GaInCuAgSe4 (I-4, #82), Pb atom occupying a Cu lattice site, 1-in-4 replacement
functional: SevenNet-l3i5 (machine-learned potential)
substitution energy E_sub: 0.27 eV